Simulation summary

## free-standing rutile (P42/mnm) TiO2(110) slab with 6 cation layers, Mg-doped on Ti sites in a 2×1 cell, 1 Mg and 1 O vacancy per 38 Å² cell, bare, dopants in the outermost cation layer
PBEsol on r2SCAN+rVV10 geometries results
remark: not checked against measurements
solution energy (taking up rock-salt MgO and giving off rutile TiO2): 1.045 eV per Mg
change on doping in the vacuum-level step (face near the dopants minus far face): -0.55 eV

## free-standing α-Al2O3 in the corundum structure (R-3c, (0001) slab, thickness = 7 cation layers), indexed on a 4.8 × 4.8 × 13.0 Å cell, 2×2 cell, bare, 2 Mg for Al and 1 O vacancy per 78 Å² cell, dopants in the outermost cation layer
r2SCAN+rVV10 results
remark: not checked against measurements
solution energy (taking up rock-salt MgO and giving off corundum): 1.099 eV per Mg
change on doping in the vacuum-level step (face near the dopants minus far face): -1.18 eV

## free-standing wurtzite (P6_3mc) ZnO(0001) slab with 7 cation layers, 2×2 cell of 36 Å², terminated by 2 OH⁻ (positive face) and 2 H⁺ (negative face), with 1 Zn replaced by Mg in the surface cation layer at the positive face
r2SCAN on r2SCAN+rVV10 geometries results
remark: not checked against measurements
solution energy (taking up rock-salt MgO and giving off wurtzite ZnO): -0.060 eV per Mg

## free-standing (100) slab of polar orthorhombic (Pca21) HfO2 with 6 cation layers, polar axis c, 1×2 cell, bare, 1 Mg for Hf and 1 O vacancy per 51 Å² cell, dopants in the middle layers
r2SCAN+rVV10 results
remark: not checked against measurements; the doped film is only metastable; includes a rearrangement of a face
solution energy (taking up rock-salt MgO and giving off monoclinic HfO2): 1.693 eV per Mg
magnitude of the change on doping in the vacuum-level step: 0.23 eV